First-principles data

DFT (r2SCAN) predicts that RhMoV2 (P4/mmm, #123) has a formation energy of -0.26 eV/atom.
DFT (r2SCAN) predicts that CoFeZr4As2 (Pm, #6) has a formation energy of -0.75 eV/atom.
DFT (r2SCAN) predicts that Ga10Hf11 (I4/mmm, #139) has a formation energy of -0.56 eV/atom.
DFT (r2SCAN) predicts that Mn22FeC6 (Fm-3m) has a formation energy of 0.02 eV/atom.
r2SCAN+rVV10 gives TiBa2Se4 (I4/mmm, #139) a formation energy of -1.93 eV/atom.
DFT (r2SCAN) gives RhV2Ti2 (I4/mmm, #139) a formation energy of -0.41 eV/atom.
DFT (r2SCAN) predicts that Ba3Bi2(PO4)4 (C2/c) has a formation energy of -2.65 eV/atom.
r2SCAN+rVV10 gives C28H24Cl2CuN16O8 (P-1, #2) a formation energy of 0.05 eV/atom.
DFT (r2SCAN) gives Pd2Sc3 (P4/mbm, #127) a formation energy of -0.70 eV/atom.
DFT (r2SCAN) predicts that VTiZr2 (Fm-3m, #225) has a formation energy of -0.03 eV/atom.
DFT (r2SCAN) predicts that WVTa6 (I4/mmm, #139) has a formation energy of -0.03 eV/atom.
DFT (r2SCAN) predicts that RhNi8S8 (Fm-3m, #225) has a formation energy of -0.49 eV/atom.